{"compound": "Ti3Hf2Nb3Si8", "space_group": "#25", "method": "PBE", "lattice constant a [Å]": 3.640, "lattice constant b [Å]": 7.595, "lattice constant c [Å]": 9.212, "density [g/cm³]": 6.546, "mean distance to the nearest neighbour [Å]": 2.612}